- ClFeO2Sr [C2/m], (100)-oriented surface, t_film = 9.5 Å: GGA-PBEsol (remark: not the ground state) magnetic moment per atom 0.70 μ_B/atom
- Pt3Se4 [I4_1/amd], Sb substitutional on Pt (Sb_{Pt}) (6-fold site), 1-in-12 replacement: GGA-PBEsol unit-cell parameter a 7.457 angstrom, c 10.56 angstrom, mean dopant–neighbour distance over the 6 closest atoms 2.702 angstrom, per-atom volume change ΔV/V0 2.396 %
- ZrSn3S7Se [P1], neutral Se interstitial, 24-atom cell, from the pure elements: HSE06+D3(BJ) (remark: doubtful: it includes the strain energy of another functional's geometry) formation enthalpy 0.69 eV
- Hf2N3V [P-3m1], neutral vanadium monovacancy (v_{V}), relative to the pure elements, supercell of 24 atoms: MACE-MPA-0 (machine-learned potential) formation enthalpy 1.31 eV
- CaIrLa2 [R-3m]: r²SCAN lowest zone-centre optic mode frequency (negative when imaginary) 45.05 cm^-1
- Ba2MnO6U [Fm-3m], neutral U-on-Mn antisite defect (U_{Mn}), simulation box of 40 atoms: PBEsol+U+SOC (remark: doubtful: the moment doesn't fit the electron count, so bands are partly filled on this k-mesh) net spin magnetic moment per cell 17.81 μB, largest local magnetic moment (spin contribution) 4.084 μB, maximum absolute local orbital moment 1.066 μB
- CdCl6IrRb [P312], (11-20)-oriented surface, t_film = 9.8 Å: r²SCAN IP 6.51 eV
- MgPb3Sn2S6 [P3m1], Cl substituting for S (site 6 of 6), 1 in 18: HSE (remark: doubtful: the cells may differ in a second way, such as a distortion that only some of them made, so their differences needn't come from the stated change) calculated largest energy gap near the Fermi level 0.393 eV, calculated HOMO-LUMO energy gap ΔEHL 0.000 eV
- O3SnSr [Imma]: r2SCAN0 calculated largest energy gap near the Fermi level 4.995 eV, calculated HOMO-LUMO energy gap ΔEHL 4.995 eV [experiment: O3SnSr (perovskite, Pnma): optical gap = 4.06 eV]
- As2La2Pt [P6_3/mmc], P substitutional on As (P_{As}) (6-fold site), 1-in-12 replacement: r2SCAN+D3(BJ) density of states within about 0.4 eV of the Fermi energy 0.219 states/eV per atom
- In7GaSe5S3 [Pm], sheet, 2 layers: r2SCAN+D3(BJ) cleavage energy 0.26 J m⁻²
- CuIr [C2/m], (010)-oriented surface, t_film = 8.0 Å: PET-OMat-S (machine-learned potential) γ_surf 2.02 J m⁻²